Simulation summary

1. the reaction NH* + O* → OH* + N* on Al/Ni-terminated NiAl(110): optB88-vdW//rev-vdW-DF2 (remark: the same calculation in rev-vdW-DF2 missed its lab check) activation barrier from the separately adsorbed reactants 1.69 eV
2. the reaction Sc(CH3)Cp2* + H* → ScCp2* + CH4* on Al/Sc-terminated Al3Sc(111): RPBE//rev-vdW-DF2 (remark: the barrier may be far too high, as the path may not begin at the reactant's lowest pose) activation barrier from the separately adsorbed reactants 0.86 eV
3. Langmuir–Hinshelwood step cyclo[C(C(C)(CH2))CCHC(CH3)(O)CHCH](a) + O(a) → cyclo[C(C(C)(CH2))CCC(CH3)(O)CHCH](a) + OH(a) over Ru(10-11): rev-vdW-DF2 (remark: this method missed its lab check; the barrier may be too low, as DFT didn't follow the whole path) activation barrier from the separately adsorbed reactants 1.60 eV
4. reaction HI* + Br* → HBr* + I* on Mo(110) precovered with 6.2 I per nm², periodic surface cell of 1.12 square nanometres: r2SCAN+rVV10//rev-vdW-DF2 (remark: the same calculation in rev-vdW-DF2 missed its lab check on clean surfaces' barriers; only an estimate, as no saddle converged) activation barrier from the separately adsorbed reactants 1.71 eV, reverse activation barrier from the separately adsorbed products 1.73 eV, energy of the transition state less that on the clean surface, both relative to the gas 2.87 eV
5. reaction Rh(MeCp)* + O* → Rh(cyclo[C(CH2)CHCHCHCH])* + OH* on Rh(211): r2SCAN+rVV10//rev-vdW-DF2 (remark: the same calculation in rev-vdW-DF2 missed its lab check; the slab's lower magnetic state isn't used) activation barrier from the separately adsorbed reactants 1.38 eV
6. surface step MoF5* + H* ⟶ MoF4* + HF* on tetragonal MoSi2(112) terminated by Si: RPBE//rev-vdW-DF2 (remark: only an estimate, as no saddle converged; further bonds break past the saddle) activation barrier from the separately adsorbed reactants 1.84 eV
7. WOCl4* + SiI3* → WOCl3* + SiClI3* on tetragonal WSi2(112) (Si termination): r2SCAN+rVV10//rev-vdW-DF2 (remark: the same calculation in rev-vdW-DF2 missed its lab check; close to its periodic image, so may depend on the cell's size; the barrier may be far too high, as the path may not begin at the reactant's lowest pose; only an estimate, as no saddle converged; further bonds break past the saddle) activation barrier from the separately adsorbed reactants 0.98 eV
8. reaction CHCHCCHCH* + O* → CHCHCCHC* + OH* on the Ni(111) surface: r2SCAN+rVV10//rev-vdW-DF2 (remark: the same calculation in rev-vdW-DF2 missed its lab check) activation barrier from the separately adsorbed reactants 1.47 eV
9. H2O* + Br* -> HBr* + OH* step on the Si-terminated Mo3Si(110) slab: rev-vdW-DF2 (remark: this method missed its lab check) activation barrier from the separately adsorbed reactants 0.73 eV
10. the reaction CH3C(O)NCH2* + O* → CH3C(O)NCH* + OH* on Co(0001): RPBE//rev-vdW-DF2 activation barrier from the separately adsorbed reactants 1.13 eV
11. the reaction WF2* + H* → WF* + HF* on W(110): optB88-vdW//rev-vdW-DF2 (remark: the same calculation in rev-vdW-DF2 missed its lab check; only an estimate, as no saddle converged) activation barrier from the separately adsorbed reactants 1.98 eV
12. TaF5* + AlCl3* → AlCl3F* + TaF4* step on the (110) surface of Al3Ta with Al termination: optB88-vdW//rev-vdW-DF2 (remark: the same calculation in rev-vdW-DF2 missed its lab check) activation barrier from the separately adsorbed reactants 0.29 eV
13. reaction Ti(NH2)F* + H* → Ti(NH2)* + HF* on the N/Ti-terminated TiN(100) surface: r2SCAN+rVV10//rev-vdW-DF2 (remark: the same calculation in rev-vdW-DF2 missed its lab check; freeing the products takes more than this barrier; a much lower path may exist; a reactant or product has no intact minimum) activation barrier from the separately adsorbed reactants 2.77 eV
14. reaction CH3* + O* → CH2* + OH* on the Ir(111) surface: optB88-vdW//rev-vdW-DF2 (remark: the same calculation in rev-vdW-DF2 missed its lab check) activation barrier from the separately adsorbed reactants 1.44 eV
15. the reaction Co(CH2CHCH2)* + H* → Co* + CH3CHCH2* on Co/Si-terminated CoSi(100): RPBE//rev-vdW-DF2 (remark: the saddle is only one stage's, and another may be higher; DFT didn't follow the whole path; the saddle is mainly another motion than the bond's breaking) activation barrier from the separately adsorbed reactants 0.78 eV
16. RhCl(CO)2 + AlI2 → Rh(CO)2 + AlClI2 reaction with all species adsorbed on Al/Rh-terminated RhAl(110): r2SCAN+rVV10//rev-vdW-DF2 (remark: the same calculation in rev-vdW-DF2 missed its lab check; a pose with a barely broken bond is lower; close to its periodic image, so may depend on the cell's size) activation barrier from the separately adsorbed reactants 0.41 eV
17. the reaction Al(N(CH3)2)3* + TiF4* → Al(N(CH3)2)3F* + TiF3* on Al-terminated γ-TiAl(110): optB88-vdW//rev-vdW-DF2 (remark: the same calculation in rev-vdW-DF2 missed its lab check) activation barrier from the separately adsorbed reactants 1.17 eV
18. reaction CH3CH(CH3)NC(CH3)NC(CH2)CH3* + O* → CH3CH(CH2)NC(CH3)NC(CH2)CH3* + OH* on the Cu(111) surface: r2SCAN+rVV10//rev-vdW-DF2 (remark: the same calculation in rev-vdW-DF2 missed its lab check) activation barrier from the separately adsorbed reactants 1.06 eV
19. the reaction Ir(Me-amd)(CO)2* + H* → Ir(CO)2* + HMe-amd* on Al/Ir-terminated IrAl(110), HMe-amd: N,N'-dimethylacetamidine, Me-amd: N,N'-dimethylacetamidinate: optB88-vdW//rev-vdW-DF2 (remark: the same calculation in rev-vdW-DF2 missed its lab check; the saddle is only one stage's, and another may be higher; DFT didn't follow the whole path) activation barrier from the separately adsorbed reactants 1.08 eV
20. Si2H6* + F* -> SiH3SiH2* + HF* step on the Si-terminated NbSi2(10-12) slab: r2SCAN+rVV10//rev-vdW-DF2 (remark: the same calculation in rev-vdW-DF2 missed its lab check) activation barrier from the separately adsorbed reactants 1.66 eV